MACE-MPA-0 (machine-learned potential) run on ScZrNO₂ (Imma) finished: mean atomic volume = 12.8 Å³ per atom